- ferroelectric orthorhombic hafnia, Al(Hf)–Si(Hf) pair, lowest formation energy configuration for each q: r2SCAN (remark: not checked against measurements) relaxation volume for q = -3, EF at the VBM 9.3 Å³, relaxation volume in charge state -3 with the Fermi level at the conduction band minimum 4.0 Å³, strain derivative of the defect formation energy, dE_f/dε, for biaxial tension in the (001) plane, q = -3, EF at the VBM -279 meV/%, dE_f/dε (uniaxial stress ∥ [100], tensile ε > 0, q = -3, EF = E_VBM) -20 meV/%
- TaN(001)/amorphous Al2O3/TaN(001), Al atom (bonded to 3 O at 1.75 to 1.79 Å and 1 N at 1.76 Å; 2.4 Å into the amorphous Al2O3 from the electrode's outer plane) in a stack: LAK ΔSCF on r2SCAN geometries (remark: atoms' shifts narrowly missed their lab check; one small model of the interface; the stack has a lower, rebuilt form; the oxide's binding energies are probably too high) Al 2p core-electron binding energy (CEBE) from the Fermi level, with one-line calibration to experiment 75.05 eV
- amorphous In-Ga-Zn oxide (In:Ga:Zn = 2:1:1), Ga atom (bonded to 4 O and 1 H; to 5 O without the defect; 2.02 Å from the defect) at an O vacancy holding one H (charge -1; as H on metal; the missing O was bonded to 1 In and 2 Ga; nearest metals Ga at 1.9 Å, Ga at 2.0 Å, In at 2.3 Å, In at 3.0 Å and Zn at 3.5 Å): HSE06 on r2SCAN geometries (remark: such values missed their lab check; a learned potential made the glass; it may ionize in a larger cell; metals trap two of the electrons, and in HSE06 such forms are almost never as stable as charge +1) C_Q (e²qQ/h) of ⁷¹Ga 31.7 MHz
- Pt (Fm-3m), Ti on Pt's site at the 1/2⟨110⟩ edge dislocation, Burgers vector 1/2⟨110⟩, line along ⟨112⟩, glide plane (111), one defect per 9.6 Å of line: PBEsol distance between Ti and its closest neighboring atom in the bulk 2.73 Å, Lowdin charge of Ti, bulk 0.35 e
- bixbyite In2O3 (Ia-3), Te on O's site, net spin 1 μB at charge +3 and 0 μB at charge +2, in a metastable form at charge +3: DD-r2SCAN (remark: it has rearranged away from the named sites; one charge is never the lowest (negative U); such values missed their lab check) Eem for electron capture at q = +3 (vertical, if radiative) 1.21 eV, vertical photoionization energy for electron emission from charge state +2 3.31 eV
- amorphous-phase Na2Si2O5, reaction Na-O + H2 → Na-H + H-O of one molecule with one Na-O bond, at one 2.41 Å bond picked for a low transition state, with the attacked Na bonded to 4 O, and the leaving O to 1 Si and 4 Na at angles of 76°, 89°, 112° and 137° to the bond: r2SCAN on r2SCAN+rVV10 geometries (remark: the same calculation in r2SCAN+rVV10 missed its lab check on reaction energies; a learned potential made the glass; other bonds change too; the search is unsure in glasses with a metal) ΔE_rxn (vs. free molecule + empty glass, negative = favourable) 1.44 eV
- thermal ALD of CuAl on Al/Cu-terminated η2-CuAl(001) (axes b < c < a) from [Cu(iPr-amd)]2, then Al(CH3CH(CH2)CH3)3, doses: 10 Pa for 2 s then 100 Pa for 10 s, with 5 s purges, iPr-amd: N,N'-diisopropylacetamidinate: a mean-field microkinetic model on r2SCAN+rVV10//rev-vdW-DF2 (worse than guessing on published processes) (remark: this model missed its lab check; growth from the precursor alone may be false; the precursor already loosens a ligand as it lands; the model has no sink for the precursor's carbon, so any that stays limits growth; no growth of CuAl, with solid C favoured; that may be false, as this functional puts deposition too far uphill; the co-reactant alone keeps depositing its own metal; a gap in growth may be false, as a full layer can jam in the model) net Al growth per cycle at 300 °C 0.79 atoms/nm², net Cu growth per cycle at 300 °C 0.00 atoms/nm²
- crystalline Si3Ge (P-4m2) with 2.5×10²⁰ cm⁻³ of Ga impurities at 0.694% Si-site occupancy, ordered alloy, periodic neutral dopants, 2Si+2Ge neighbor site, undoped r2SCAN lattice parameters, site sym. mm2, w/o SOC: TASK on r2SCAN geometries (remark: not checked against measurements; another form is close in energy, and other methods may prefer it) Fermi energy measured down from the top of the valence band in the dopant-free host with as many holes and a uniform neutralizing background 0.164 eV
- reaction MoH2Cp2* → MoH2(cyclo[CCHCHCHCH])(Cp)* + H* on Mo(321) precovered with 6.6 CO per nm², supercell area of 1.67 nm²: optB88-vdW//rev-vdW-DF2 (remark: the same calculation in rev-vdW-DF2 missed its lab check on clean surfaces' barriers; the barrier may be too low, as DFT didn't follow the whole path; DFT didn't follow the whole path) apparent activation energy relative to the gas-phase reactant -2.78 eV
- Ni3Si (Pm-3m), L12 structure, in tension along [110], other stresses relaxed: RPBE (remark: the same calculation in r2SCAN missed its lab check; in r2SCAN an instability sets in before the peak) theoretical tensile strength, taken at the first true-stress peak 12.8 GPa
- NH3-facilitated water attack on cluster-modeled SiGe (SiH3-GeH3) with Si-Ge bond rupture in an aqueous medium, direct reaction in 1 M etchant without forming an adduct, 3 extra explicit solvent waters: ωB97M-V/C-PCM//B3LYP-D4 (remark: this method missed its lab check; the change with temperature is unreliable; ωB97M-V's barriers for Ge and SiGe are far above those from measured etch rates) log₁₀(k_TST/s⁻¹) per bond (80 °C, [etchant] = 1 M) 1.0
- hydroxylated monoclinic ZrO2(001) (bridging OH density 7.5 nm⁻²), band of the bend of OH bonded to two Zr (the higher in wavenumber of 2 such; 3 modes per cell) at the reacting site after the step O-H* + SiMe3(NMe2) → O-SiMe3* + HNMe2, 1.1 nm² surface cell: PBEsol (remark: not checked against measurements; the product may have lower forms) per-cell infrared absorption intensity for light polarized normal to the surface 2.7 km/mol
- Fe_5 cluster on α-cristobalite SiO2(101) with 4.9 single silanols per nm²: r2SCAN+rVV10 (remark: this method missed its lab check; reactions weren't searched for, so a lower one may exist) energy of the surface-bond-breaking configuration relative to the lowest-energy intact configuration -1.67 eV
- In-Zn-O in the amorphous phase (In:Zn at. ratio 1:3), Zn atom (bonded to 4 O; 3.83 Å from the defect) at an O vacancy (charge +2; the missing O was bonded to 2 In and 1 Zn; nearest metals In at 2.4 Å, In at 2.4 Å, Zn at 2.7 Å, Zn at 3.0 Å and Zn at 3.4 Å): r2SCAN (remark: not checked against measurements; a learned potential made the glass; without the cell's charged background, about 0.2 eV higher per unit of positive charge; with the core hole its sign may differ) initial-state contribution to the Zn 1s binding energy shift from the average over Zn atoms in the defect-free film -0.10 eV, defect-induced initial-state shift in the Zn 1s binding energy of the same atom -0.17 eV
- amorphous InGaZnO_x (In/Ga/Zn molar ratio 2/1/3), O atom (bonded to 3 In; to 3 In and 1 Zn without the defect; 1.99 Å from the defect) at interstitial H (charge +1; as a hydroxyl; nearest metals Ga at 2.4 Å, In at 2.5 Å, Zn at 2.6 Å, Zn at 2.7 Å and In at 3.2 Å): HSE06 on r2SCAN geometries (remark: such values missed their lab check; a learned potential made the glass; includes a lasting rearrangement of the glass) ¹⁷O NMR quadrupolar coupling parameter C_Q 3.51 MHz
- pristine (10-10) face of GaN, ordered monolayer of the phosphonic acid C6H7O3P (R-PO(OH)2 → RPO3H* + H*, R = phenyl, H* on a surface anion), coverage 2.43 molecules nm⁻², 2 per surface cell: rev-vdW-DF2 (remark: protons moved, so the layer isn't quite the equation's product) mean number of adsorbate–substrate bonds 2 per molecule, mean O_ads–Ga_surf bond length 1.86 Å